{"compound": "WScN3", "space_group": "R3c", "method": "HSE06", "computed band-gap energy [eV]": 2.44}
{"compound": "ordered MgTe0.75Se0.25", "space_group": "P-4m2", "method": "strained cells' stresses (r²SCAN+rVV10)", "longitudinal elastic constant cl (input to AMSET) [GPa]": 60}